| formula | system | method | remark | result |
|---|---|---|---|---|
| 180° domain wall on the (010) plane of Pca2_1 HfO2 | with the tetragonal pattern reversed and the polar layers in register, which is locally Pbca, strained across the polar axis by +3% along a and 0% along b | r²SCAN+rVV10 | - | mean bond length of Hf (inside a domain) 2.160 Å; mean bond length of Hf (at the wall) 2.157 Å; mean bond length of Hf (at the moving wall's transition state) 2.148 Å |
| (001) superlattice composed of the perovskites SrTiO3 and CaHfO3 | 1 then 1 cation planes per repeat, zero-stress cell, Pc (No. 7) | r²SCAN+rVV10 | not checked against measurements | mean bond length of Hf 2.063 Å; shortest bond of Hf 2.037 Å; effective coordination number of Hf 6; largest displacement of Hf from its ideal site 0.06 Å; largest displacement of O from its ideal site 0.61 Å |
| 180° domain wall on the (010) plane of Pca2_1 Hf0.875Ti0.125O2 | tetragonal distortion pattern preserved across the wall, polar layers aligned, single random configuration of 216 sites | r²SCAN+rVV10 | - | mean bond length of Hf (inside a domain) 2.140 Å; mean bond length of Ti (inside a domain) 2.074 Å; mean bond length of Hf (at the wall) 2.135 Å; mean bond length of Ti (at the wall) 1.993 Å |
| rutile-type TiO2–HfO2 superlattice with (100) interfaces | 1 and 1 cation planes in turn, stress-free, space group Cmm2 | r²SCAN+rVV10 | not checked against measurements | mean bond length of Hf 2.071 Å; shortest bond of Hf 2.059 Å; effective coordination number of Hf 6; largest displacement of Hf from its ideal site 0.01 Å; mean bond length of Ti 1.934 Å; shortest bond of Ti 1.853 Å |
| 180° domain wall on the (110) plane of Pca2_1 Hf0.5Zr0.5O2 | with the tetragonal pattern reversed and the polar layers in register, cations ordered in planes that alternate along c | r²SCAN+rVV10 | - | mean bond length of Hf (inside a domain) 2.144 Å; mean bond length of Zr (inside a domain) 2.160 Å; mean bond length of Zr (at the wall) 2.161 Å; mean bond length of Hf (at the wall) 2.144 Å; mean bond length of Hf (at the moving wall's transition state) 2.139 Å; mean bond length of Zr (at the moving wall's transition state) 2.168 Å |